Calculated properties

Ruddlesden-Popper Ba₂SnO₄; r²SCAN; electron effective mass: 0.39 electron masses
Na2ScSbTe4 in P2/m; GGA-PBEsol; electron effective mass: 0.17 electron masses
thortveitite-type In2Ge2O7 in C2/m, +1.5% shear strain between [001] and [010]; r²SCAN; electron effective mass: 0.26 electron masses
B₇As₃Sb₄ in R3, (0001)-plane biaxial strain: -3.6%; mTASK; electron effective mass: 0.30 electron masses
C₂H₆Br₅SeTa in Cmc2₁, (100)-plane biaxial strain: +1.6%, cell clamped out of plane; optB88-vdW (remark: doubtful); electron effective mass: 4.19 electron masses
stibnite (Sb₂S₃), uniaxial strain ε = -0.75% along [001]; rev-vdW-DF2; electron effective mass: 0.44 electron masses
LiCdSeH in R3̄m; HSE; electron effective mass: 0.22 electron masses
C₁₄H₁₀ in P2₁, at a pressure of 1 GPa; r2SCAN+D3(BJ) (remark: doubtful); electron effective mass: 2.44 electron masses
2H-BaNiO₃ in P6₃/mmc; r²SCAN; electron effective mass: 1.48 electron masses
Rb2SiH5F in I4mm; GGA-PBEsol; electron effective mass: 0.57 electron masses
Mg₃Ga₂P₄ in C2/c, at a pressure of 6 GPa; vdW-DF3-opt1; electron effective mass: 0.32 electron masses
RbAlP in C2/m, +1.6% uniaxial strain along [010]; GGA-PBEsol; electron effective mass: 0.43 electron masses
Mg2SeS in P-4m2, -3% uniaxial strain along [100]; r²SCAN; electron effective mass: 0.27 electron masses
CH₈N₄O₄Te in P1̄, (100)-plane biaxial strain: +1%; r2SCAN+D3(BJ); electron effective mass: 1.01 electron masses
Cd5Pb2S6Se in R3m; AK13; electron effective mass: 1.53 electron masses
Mg₂ZrTiO₆ in R3, (112̄0)-plane biaxial strain: -2.4%; r²SCAN (remark: doubtful); electron effective mass: 4.69 electron masses
PO₂ in P2₁/c; rMGGAC; electron effective mass: 1.86 electron masses
Rb₂NaTa₃O₉ in P3̄m1; GGA-PBEsol; electron effective mass: 0.39 electron masses
Al₄Ge₄Te₃S in Pm; rev-vdW-DF2; electron effective mass: 0.12 electron masses
C5FeO5 in C2/c; LDA+U; electron effective mass: 3.88 electron masses
C₇H₈N₄Te in P2₁, (010)-plane biaxial strain: -2%; r2SCAN+D3(BJ) (remark: doubtful); electron effective mass: 4.07 electron masses
Mg2HgZn2Te5 in I-4m2; r²SCAN; electron effective mass: 0.13 electron masses
Ge₂TeS₃ in C2, uniaxial strain ε = -1% along [010]; WC; electron effective mass: 0.76 electron masses
In₄SnS₄ in Pa3̄; HSE; electron effective mass: 0.18 electron masses